Computed values

* Be3Hg2S6Zn (space group P3m1, #156): r2SCAN (remark: without LO-TO splitting) highest optical phonon frequency at Γ 647 1/cm